Calculated properties

Cu2ZnGeTe3S (Cm), (021) surface; DFT (r2SCAN); γ_surf: 0.40 J/m2
Ti2PtN (Cmcm), single phosphorus impurity atom; DFT (r2SCAN); ΔH_sol(P on N site): 0.39 eV; ΔH_sol(P on N site) at saturation: 2.35 eV; change in supercell volume on replacing one nitrogen atom with phosphorus: 12.2 Å3